DFT results

formula; symmetry; method; result
ordered InAs0.4Sb0.6; Immm, No. 71; SevenNet-0 (machine-learned potential); incompressibility 53 GPa
Ga2Ca3O6; I4/mmm, No. 139; vdW-DF3-opt1; volume 12 Å3/atom